First-principles data

r²SCAN run on wurtzite GaN, F–Ge defect pair (F_i–Ge_Ga), charge 0, Cs symmetry, local vibrational mode: the 6th highest of 8 found about its light atoms, mainly a stretch of Ge-F, in a phonon gap (remark: further local modes may be missing) finished: angle between the c axis and the displacement of the defect F atom = 80 deg